MnBi2Pd3O8 in P-1, No. 2, Sn at the Bi position (Sn_Bi), 1 in 4; r²SCAN+rVV10 (remark: doubtful: it includes the strain energy of another functional's geometry); substitution energy: 0.08 eV
monoclinic ScNa3F6, Se at the F position (Se_F) (site 1 of 3), 1 in 24; mBEEF (remark: doubtful: it includes the strain energy of another functional's geometry); substitution energy: 6.42 eV
HfCrCN in Cm, No. 8, Fe at the Cr position (Fe_Cr), 1 in 8; PBEsol (remark: doubtful); substitution energy: 0.90 eV
CdI2-type SiS2 in P-3m1, No. 164, Mo at the Si position (Mo_Si), 1 in 9; rVV10; substitution energy: 0.60 eV
Au3InBi2 in C2/m, Mg substituting for In, 1 in 6; PET-MAD-S 1.6 (machine-learned potential); substitution energy: -0.48 eV
HgZn3S4 in Pm, P substituting for S (site 3 of 4), 1 in 16; HSE06 (remark: doubtful: it includes the strain energy of another functional's geometry); substitution energy: 3.00 eV
Y5Ge2O12 in C2/m, No. 12, Se at the O position (Se_O) (site 3 of 4), 1 in 24; HSE06; substitution energy: 0.66 eV
CrTiHf2N4 in I-4m2, No. 119, Fe at the Cr position (Fe_Cr), 1 in 4; r²SCAN+rVV10 (remark: doubtful: it includes the strain energy of another functional's geometry); substitution energy: 0.74 eV
L21 AlCu2Ti, Nb at the Ti position (Nb_Ti), 1 in 8; r²SCAN+SOC; substitution energy: 0.91 eV
Na3AlF6 in P21/c, Ge substituting for Al, 1 in 4; PBEsol (remark: doubtful: two programs disagree under PBEsol); substitution energy: 6.36 eV
beta-CuPd, Pb at the Pd position (Pb_Pd), 1 in 16; SOGGA11; substitution energy: -0.08 eV
CoPt4Ni4 in I4/mmm, Fe substituting for Ni, 1 in 12; PBEsol; substitution energy: -0.48 eV
W3TaS2Se6 in P3m1, No. 156, As at the S position (As_S) (site 2 of 2), 1 in 6; r²SCAN+D3(BJ); substitution energy: 2.01 eV
Cd6Se5Te in Pm, No. 6, Zn at the Cd position (Zn_Cd) (site 5 of 6), 1 in 12; r2SCAN; substitution energy: -0.03 eV
B2 GaCo in Pm-3m, No. 221, Hf at the Co position (Hf_Co), 1 in 16; r2SCAN (remark: doubtful: it includes the strain energy of another functional's geometry); substitution energy: 0.17 eV
La3Ga4Cl in I4/mcm, S substituting for Cl, 1 in 4; r2SCAN; substitution energy: -0.72 eV
SnGa4Sb2Se in I-42m, No. 121, Te at the Sb position (Te_Sb), 1 in 8; r2SCAN (remark: doubtful); substitution energy: 0.23 eV
TaAlC2 in P3m1, No. 156, Ga at the Al position (Ga_Al), 1 in 9; MACE-MPA-0 (machine-learned potential) (remark: doubtful); substitution energy: 1.25 eV
NiPdF6 in R-3, No. 148, Co at the Ni position (Co_Ni), 1 in 4; SCAN+rVV10 (remark: doubtful: it includes the strain energy of another functional's geometry); substitution energy: -0.02 eV
ZrPbO3 in Imma, No. 74, Cu at the Pb position (Cu_Pb), 1 in 8; PBEsol; substitution energy: 3.52 eV
Au3Rb2CsAs2 in R-3m, No. 166, Ag at the Au position (Ag_Au), 1 in 12; LDA (remark: doubtful: it includes the strain energy of another functional's geometry); substitution energy: 0.26 eV
chalcopyrite InAgTe2, Re at the Ag position (Re_Ag), 1 in 10; MACE-MPA-0 (machine-learned potential); substitution energy: 3.39 eV
NbHf5N6 in R32, No. 155, vanadium at the Hf position (site 2 of 2), 1 in 20; r²SCAN+SOC (remark: doubtful: it includes the strain energy of another functional's geometry); substitution energy: 2.06 eV
Sn3WS5Se3 in Cm, No. 8, Bi at the S position (Bi_S) (site 1 of 3), 1 in 10; r2SCAN; substitution energy: 0.90 eV